Compound; Symmetry; Functional; Result
MoAlSi; P3212; r2SCAN; "crystal density 5.91 g/cc; E_hull (compound itself excluded from the hull) 16 meV per atom; E_coh 5.03 eV atom⁻¹; electronic density of states at the Fermi level N(EF) 0.55 per eV per atom"
Li4SrGe2O7; Cc; r2SCAN; V/N 12 Å³ per atom